DFT results

Task: estimate the r2SCAN meta-GGA result for a neutral Pt-on-Sn antisite in ScRuPtSn (I-4m2) (32-atom cell, from the pure elements).
Answer: formation enthalpy 0.70 eV

Q: What does SevenNet-l3i5 (machine-learned potential) give for a neutral Al vacancy in YbCuAl2 intermetallic (C2/m) (36-site supercell, all Δμ = 0 relative to the elemental phases)?
A: The formation enthalpy is 1.27 eV.

Task: estimate the r2SCAN meta-GGA result for a neutral O vacancy in cadmium iron oxide (CdFe2O4) (I41/amd) (28-site supercell, all Δμ = 0 relative to the elemental phases).
Answer: formation enthalpy 3.67 eV

Q: What does HSE06 hybrid DFT give for the neutral N interstitial in Ag4Al7 intermetallic (P1) (33-site supercell, μ_Al at the Al-rich limit) (remark: doubtful: it includes the strain energy of another functional's geometry)?
A: The formation enthalpy is -0.44 eV.

Q: What does GGA-PBEsol give for a neutral Zn vacancy (site 3 of 5) in BeCd2Zn5Te8 (R3m) (48-atom cell, from the pure elements)?
A: The formation enthalpy is 2.09 eV.

Q: What does r2SCAN meta-GGA give for a neutral K vacancy (site 1 of 2) in K2NaSbCl6 (R3) (30-atom cell, from the pure elements)?
A: The formation enthalpy is 4.43 eV.

Q: What does HSE06 hybrid DFT give for the neutral He interstitial in titanium nickel arsenide (Ti3Ni4As4) (I-42m) (33-site supercell, all Δμ = 0 relative to the elemental phases) (remark: doubtful: it includes the strain energy of another functional's geometry)?
A: The formation enthalpy is 0.94 eV.

Q: What does PET-OMAD-S (machine-learned potential) give for a neutral H interstitial in Al2AsSb (R-3m) (28-atom cell, from the pure elements)?
A: The formation enthalpy is 0.60 eV.

Task: estimate the HSE06 hybrid DFT result for a neutral S vacancy in mercury tin sulfide (HgSnS) (P-1) (36-site supercell, all Δμ = 0 relative to the elemental phases) (remark: doubtful: it includes the strain energy of another functional's geometry).
Answer: formation enthalpy 1.47 eV

Task: estimate the PET-OMat-S (machine-learned potential) result for a neutral Ba interstitial in BaSr3Pd (I4mm) (25-atom cell, from the pure elements).
Answer: formation enthalpy 1.34 eV

Q: What does HSE06 hybrid DFT give for a neutral Ru vacancy (14-fold site) in niobium ruthenium silicide (NbRu3Si2) (P4/mmm) (24-site supercell, all Δμ = 0 relative to the elemental phases) (remark: doubtful: it includes the strain energy of another functional's geometry)?
A: The formation enthalpy is 2.34 eV.

Task: estimate the r2SCAN meta-GGA result for a neutral Zn-on-Sc antisite in AlB2-type ScZn2 (36-site supercell, μ_Sc at the Sc-rich limit).
Answer: formation enthalpy 2.21 eV